Calculated properties

## tetragonal Pt₄La₂LiGe₃ (P4̄m2, No. 115)
DFT (r2SCAN) results
principal component of the electric field gradient at the lithium site: 0.12 ×10²¹ V/m²
Li-site field-gradient asymmetry parameter: 0.00
magnitude of the Li quadrupole coupling constant: 0.112 MHz
highest nuclear quadrupole resonance frequency of lithium: 0.056 MHz
principal component of the electric field gradient at the lanthanum site: -5.48 ×10²¹ V/m²
La-site field-gradient asymmetry parameter: 0.04

## tetragonal InNbHf₂ (P4/mmm, No. 123)
DFT (r2SCAN) results
principal component of the electric field gradient at the hafnium site: 2.42 ×10²¹ V/m²
Hf-site field-gradient asymmetry parameter: 0.00
magnitude of the Hf quadrupole coupling constant: 197 MHz
highest nuclear quadrupole resonance frequency of hafnium: 42.3 MHz
principal component of the electric field gradient at the niobium site: 11.3 ×10²¹ V/m²
Nb-site field-gradient asymmetry parameter: 0.00

## Rb4La3PaTe8 (R-3m)
r2SCAN+rVV10 results
principal component of the electric field gradient at the lanthanum site: 2.09 ×10²¹ V/m²
La-site field-gradient asymmetry parameter: 0.28
magnitude of the La quadrupole coupling constant: 10.4 MHz
highest nuclear quadrupole resonance frequency of lanthanum: 2.22 MHz

## TlReCl6 (R-3)
r2SCAN+rVV10 results
principal component of the electric field gradient at the thallium site: -5.28 ×10²¹ V/m²
Tl-site field-gradient asymmetry parameter: 0.00
principal component of the electric field gradient at the rhenium site: -3.37 ×10²¹ V/m²
Re-site field-gradient asymmetry parameter: 0.00
magnitude of the Re quadrupole coupling constant: 158 MHz
highest nuclear quadrupole resonance frequency of rhenium: 47.4 MHz

## tetragonal Ga₄CrV₄ (I4/mmm, No. 139)
DFT (r2SCAN) results
principal component of the electric field gradient at the vanadium site: 2.87 ×10²¹ V/m²
V-site field-gradient asymmetry parameter: 0.86
magnitude of the V quadrupole coupling constant: 3.60 MHz
highest nuclear quadrupole resonance frequency of vanadium: 0.711 MHz
principal component of the electric field gradient at the chromium site: 2.97 ×10²¹ V/m²
Cr-site field-gradient asymmetry parameter: 0.11

## tetragonal Bi₂FeLa₄ (I4/mmm, No. 139)
r2SCAN+rVV10 results
principal component of the electric field gradient at the iron site: -9.59 ×10²¹ V/m²
Fe-site field-gradient asymmetry parameter: 0.00
principal component of the electric field gradient at the bismuth site: -3.77 ×10²¹ V/m²
Bi-site field-gradient asymmetry parameter: 0.00
magnitude of the Bi quadrupole coupling constant: 38.5 MHz
highest nuclear quadrupole resonance frequency of bismuth: 6.41 MHz

## orthorhombic GaY₂Si (Amm2, No. 38)
DFT (r2SCAN) results
principal component of the electric field gradient at the gallium site: -4.30 ×10²¹ V/m²
Ga-site field-gradient asymmetry parameter: 0.94
magnitude of the Ga quadrupole coupling constant: 17.8 MHz
highest nuclear quadrupole resonance frequency of gallium: 10.1 MHz
principal component of the electric field gradient at the silicon site: -1.85 ×10²¹ V/m²
Si-site field-gradient asymmetry parameter: 0.48

## rhombohedral PtCo₂Sc₄ (R3̄m, No. 166)
DFT (r2SCAN) results
principal component of the electric field gradient at the cobalt site: -0.46 ×10²¹ V/m²
Co-site field-gradient asymmetry parameter: 0.02
magnitude of the Co quadrupole coupling constant: 4.64 MHz
highest nuclear quadrupole resonance frequency of cobalt: 0.994 MHz

## Rb2PoS3 (P21/c)
r2SCAN+rVV10 results
principal component of the electric field gradient at the polonium site: -49.9 ×10²¹ V/m²
Po-site field-gradient asymmetry parameter: 0.06

## orthorhombic MgBaH₃F (Cmcm, No. 63)
DFT (r2SCAN) results
principal component of the electric field gradient at the barium site: 3.08 ×10²¹ V/m²
Ba-site field-gradient asymmetry parameter: 0.35
magnitude of the Ba quadrupole coupling constant: 17.6 MHz
highest nuclear quadrupole resonance frequency of barium: 8.96 MHz
principal component of the electric field gradient at the magnesium site: 1.85 ×10²¹ V/m²
Mg-site field-gradient asymmetry parameter: 0.30

## CsAgCu2S2 (C2/m)
r2SCAN+rVV10 results
principal component of the electric field gradient at the cesium site: 3.66 ×10²¹ V/m²
Cs-site field-gradient asymmetry parameter: 0.46
magnitude of the Cs quadrupole coupling constant: 0.303 MHz
highest nuclear quadrupole resonance frequency of cesium: 0.064 MHz
principal component of the electric field gradient at the silver site: -18.8 ×10²¹ V/m²
Ag-site field-gradient asymmetry parameter: 0.04

## rhombohedral Pd₆Ca₂GeB (R3̄m, No. 166)
DFT (r2SCAN) results
principal component of the electric field gradient at the boron site: -0.06 ×10²¹ V/m²
B-site field-gradient asymmetry parameter: 0.00
magnitude of the B quadrupole coupling constant: 0.055 MHz
highest nuclear quadrupole resonance frequency of boron: 0.028 MHz

## triclinic C₈H₁₈N₁₀S₂ (P1̄, No. 2)
r2SCAN+rVV10 results
principal component of the electric field gradient at the sulfur site: -18.5 ×10²¹ V/m²
S-site field-gradient asymmetry parameter: 0.05
magnitude of the S quadrupole coupling constant: 31.0 MHz
highest nuclear quadrupole resonance frequency of sulfur: 15.5 MHz

## C11H16Cl3N3OV (P21)
r2SCAN+rVV10 results
principal component of the electric field gradient at the vanadium site: -1.41 ×10²¹ V/m²
V-site field-gradient asymmetry parameter: 0.14
magnitude of the V quadrupole coupling constant: 1.77 MHz
highest nuclear quadrupole resonance frequency of vanadium: 0.379 MHz
principal component of the electric field gradient at the oxygen site: -3.63 ×10²¹ V/m²
O-site field-gradient asymmetry parameter: 0.28

## tetragonal NbTi₃ (I4/mmm, No. 139)
DFT (r2SCAN) results
principal component of the electric field gradient at the niobium site: -9.89 ×10²¹ V/m²
Nb-site field-gradient asymmetry parameter: 0.00
magnitude of the Nb quadrupole coupling constant: 76.5 MHz
highest nuclear quadrupole resonance frequency of niobium: 12.8 MHz

## monoclinic Np₂Cs₂O₇ (C2/m, No. 12)
r2SCAN+U results
principal component of the electric field gradient at the cesium site: 3.14 ×10²¹ V/m²
Cs-site field-gradient asymmetry parameter: 0.00
magnitude of the Cs quadrupole coupling constant: 0.260 MHz
highest nuclear quadrupole resonance frequency of cesium: 0.056 MHz

## monoclinic Sn₃Ba₂S₈ (C2/m, No. 12)
r2SCAN+rVV10 results
principal component of the electric field gradient at the barium site: -12.5 ×10²¹ V/m²
Ba-site field-gradient asymmetry parameter: 0.30
magnitude of the Ba quadrupole coupling constant: 71.4 MHz
highest nuclear quadrupole resonance frequency of barium: 36.2 MHz

## orthorhombic FeGeOTe (P2₁2₁2₁, No. 19)
DFT (r2SCAN) results
principal component of the electric field gradient at the oxygen site: -6.28 ×10²¹ V/m²
O-site field-gradient asymmetry parameter: 0.98
magnitude of the O quadrupole coupling constant: 3.89 MHz
highest nuclear quadrupole resonance frequency of oxygen: 1.03 MHz
principal component of the electric field gradient at the tellurium site: 24.1 ×10²¹ V/m²
Te-site field-gradient asymmetry parameter: 0.36

## ZnAu2F8 (P21/c)
DFT (r2SCAN) results
principal component of the electric field gradient at the zinc site: -2.90 ×10²¹ V/m²
Zn-site field-gradient asymmetry parameter: 0.34
magnitude of the Zn quadrupole coupling constant: 8.55 MHz
highest nuclear quadrupole resonance frequency of zinc: 2.51 MHz

## trigonal PtAgCsF₆ (P312, No. 149)
DFT (r2SCAN) results
principal component of the electric field gradient at the fluorine site: 20.4 ×10²¹ V/m²
F-site field-gradient asymmetry parameter: 0.20

## orthorhombic SnRh₂As (Pmn2₁, No. 31)
DFT (r2SCAN) results
principal component of the electric field gradient at the tin site: -12.1 ×10²¹ V/m²
Sn-site field-gradient asymmetry parameter: 0.97
principal component of the electric field gradient at the arsenic site: -6.92 ×10²¹ V/m²
As-site field-gradient asymmetry parameter: 0.77
magnitude of the As quadrupole coupling constant: 52.0 MHz
highest nuclear quadrupole resonance frequency of arsenic: 28.4 MHz

## Fe3Ni (P4/mmm)
DFT (r2SCAN) results
principal component of the electric field gradient at the nickel site: -0.43 ×10²¹ V/m²
Ni-site field-gradient asymmetry parameter: 0.00
magnitude of the Ni quadrupole coupling constant: 1.67 MHz
highest nuclear quadrupole resonance frequency of nickel: 0.835 MHz

## tetragonal CrMg₃₀CuO₃₂ (P4/mmm, No. 123)
r2SCAN+U results
principal component of the electric field gradient at the copper site: 5.61 ×10²¹ V/m²
Cu-site field-gradient asymmetry parameter: 0.00
magnitude of the Cu quadrupole coupling constant: 29.9 MHz
highest nuclear quadrupole resonance frequency of copper: 14.9 MHz
principal component of the electric field gradient at the chromium site: -5.61 ×10²¹ V/m²
Cr-site field-gradient asymmetry parameter: 0.00

## rhombohedral SnAs₂Te₄ (R3̄m, No. 166)
r2SCAN+rVV10 results
principal component of the electric field gradient at the tin site: 0.008 ×10²¹ V/m²
Sn-site field-gradient asymmetry parameter: 0.00
principal component of the electric field gradient at the arsenic site: -1.00 ×10²¹ V/m²
As-site field-gradient asymmetry parameter: 0.00
magnitude of the As quadrupole coupling constant: 7.54 MHz
highest nuclear quadrupole resonance frequency of arsenic: 3.77 MHz